Simulation summary

HSE06 hybrid DFT predicts that BaSeSr3Te3 (Amm2) (under biaxial strain of +2% in the (010) plane) has a calculated direct band gap of 2.538 eV, a hole eff. mass (directional harmonic avg.) of 0.426 m_0, a strain energy of 7.605 meV per atom and a mean in-plane stress σ_∥ (positive = tensile) of 1.574 GPa.

PET-OMAD-S (machine-learned potential) predicts that Li4B4TeSSe6 (P1) (remark: without LO-TO splitting) has a highest-frequency Γ mode without LO–TO splitting of 657 cm-1.

PET-MAD-S 1.6+D3(BJ) (machine-learned potential) predicts that SrGaSiH (P3m1) has a lowest q = 0 optical phonon frequency ν_opt (minus sign if imaginary) of 132.2 cm-1.

optB86b-vdW gives MgCdCl2 (C2/m) a V/N of 26 Å3/atom.

r2SCAN+D3(BJ) gives C18H8N4O2 (C2/m) (at 2 GPa) (remark: doubtful) a m_e* of 1.30 m_0.

PET-MAD-S 1.6 (machine-learned potential) gives AlC2CdZr4 (P-6m2) a V/N of 18 Å3/atom.

GGA-PBEsol predicts that InGa2AlAs4 (P-42m) has an elastic stiffness coefficient c33 of 102.2 GPa, an elastic stiffness coefficient c44 of 47.43 GPa, a Hill-averaged Poisson ratio of 0.266, an empirically estimated Vickers hardness of 5.557 GPa, a longitudinal wave speed c_L in a polycrystal of 4.798 km s⁻¹ and a v_t (polycrystal) of 2.709 km s⁻¹.

HSE06 hybrid DFT gives InO3Si (P-31m) (-2% [1-100] uniaxial strain) a calculated direct band gap of 3.616 eV, a hole eff. mass (directional harmonic avg.) of 0.957 m_0, a strain energy of 3.632 meV per atom and a uniaxial tensile stress (negative in compression) of -4.162 GPa.

HSE06 hybrid DFT gives Al2CaO6Zr (R32) a V/N of 10 Å3/atom.

r2SCAN meta-GGA predicts that CCr2Ga MAX phase (+1% [0001] uniaxial strain) has a mean transverse normal strain of -0.291 %.

PET-MAD-S 1.6 (machine-learned potential) gives AlCo2Si2 (P-3m1) (sheared by +2.25% between the [1-100] and [11-20] axes) a strain energy of 2.127 meV per atom and a τ_shear of 2.544 GPa.

r2SCAN meta-GGA gives AlB2Ga2P5 (R3m) (-2% [0001] uniaxial strain) (remark: doubtful) a m_e* of 0.43 m_0.